Calculated properties

monoclinic NiNb2S6 (C2/m), neutral niobium vacancy defect, 27-atom supercell / HSE06 / density of states within about 0.4 eV of the Fermi level 0.154 states/eV per atom
tetragonal BaAg2Sn2 (I4/mmm), rubidium incorporated on the barium sublattice, substitution level 1/5 / PBEsol / density of states within about 0.4 eV of the Fermi level 0.413 states/eV per atom
Ca2Pt7GaSi3 (I-4m2), Hf substituting for Ca, 1 in 4 / HISS / density of states within about 0.4 eV of the Fermi level 0.212 states/eV per atom
trigonal Mg3Y3PtCuAl (P3), neutral yttrium vacancy defect, 27-atom supercell / HSEsol / density of states within about 0.4 eV of the Fermi level 0.597 states/eV per atom
tetragonal LaRuRhAs2 (I-4m2) / HSE06 / density of states within about 0.4 eV of the Fermi level 0.378 states/eV per atom
MgLa2Y (C2/m), neutral La vacancy (13-fold site), 32-atom cell / r2SCAN / density of states within about 0.4 eV of the Fermi level 1.239 states/eV per atom
rhombohedral ordered NiTe0.5Se1.5 (R-3m) / rVV10 / density of states within about 0.4 eV of the Fermi level 0.600 states/eV per atom / elastic constant C11 83.97 GPa / elastic constant C12 43.59 GPa / elastic constant C13 23.18 GPa / elastic constant C33 55.16 GPa / elastic constant C44 -4.53 GPa
Al (I4/mmm), Au substituting for Al, 1 in 36 / r²SCAN+SOC / density of states within about 0.4 eV of the Fermi level 0.351 states/eV per atom
trigonal ordered Sn0.125Ge0.25Si0.625 (P3m1) / SCAN / density of states within about 0.4 eV of the Fermi level 0.104 states/eV per atom
monoclinic barium bismuthate (C2/m), molybdenum incorporated on the bismuth sublattice (site 1 of 2), substitution level 1/6 / WC / density of states within about 0.4 eV of the Fermi level 0.103 states/eV per atom
La6ZnBi2 (P-62m), Al substituting for Zn, 25% Al / PBEsol / density of states within about 0.4 eV of the Fermi level 1.276 states/eV per atom
Pt (Fm-3m), Ir substituting for Pt, 1 in 27 / r²SCAN+rVV10 / density of states within about 0.4 eV of the Fermi level 1.448 states/eV per atom
monoclinic YPd8Ga4 (C2/m) / LDA / density of states within about 0.4 eV of the Fermi level 0.416 states/eV per atom
cubic Ir7In (Fm-3m) / LDA / density of states within about 0.4 eV of the Fermi level 0.813 states/eV per atom
tetragonal Ti3Ta2NbRu6 (P4mm) / vdW-DF-cx / density of states within about 0.4 eV of the Fermi level 1.079 states/eV per atom
CuMn4GaSe8 (I-4m2), neutral Se vacancy (next to 1 Ga and 3 Mn), 28-atom cell / PBEsol / density of states within about 0.4 eV of the Fermi level 0.634 states/eV per atom / spin polarisation near the Fermi level 3.65 % / net spin moment of the cell 29.01 μB / largest spin moment on one atom 3.630 μB
CaMg8Rh4 (I4/mmm) / PBEsol (remark: doubtful: the average over energy may be far from the value at the Fermi level itself, and can even change the other way) / density of states within about 0.4 eV of the Fermi level 0.525 states/eV per atom
Ti5Te4 (I4/m), Hf substituting for Ti (7-fold site), 1 in 15 / TM / density of states within about 0.4 eV of the Fermi level 0.877 states/eV per atom
BaGa3Al4 (P4/mmm), La substituting for Ba, 1 in 4 / PBEsol / density of states within about 0.4 eV of the Fermi level 0.299 states/eV per atom
Hf3Co2Cu3 (P31m) / HSE06 / density of states within about 0.4 eV of the Fermi level 0.400 states/eV per atom
tetragonal Zr2TaRh (P4/mmm) / r²SCAN+SOC / density of states within about 0.4 eV of the Fermi level 0.835 states/eV per atom
orthorhombic MnNi5 (Fmmm) / PBEsol (remark: doubtful: it relaxed to a cell whose proportions differ from the given one's by over 8%) / density of states within about 0.4 eV of the Fermi level 1.371 states/eV per atom / spin polarisation near the Fermi level -42.50 % / largest spin moment on one atom 2.700 μB
orthorhombic titanium aluminide (Pmma), hafnium incorporated on the titanium sublattice (next to 6 Al and 6 Ti), substitution level 1/16 / r²SCAN+rVV10 / density of states within about 0.4 eV of the Fermi level 0.920 states/eV per atom
tetragonal AuSn5Sb4 (I4/mmm), neutral antimony vacancy defect (site 1 of 2), 30-atom supercell / PBEsol / density of states within about 0.4 eV of the Fermi level 0.502 states/eV per atom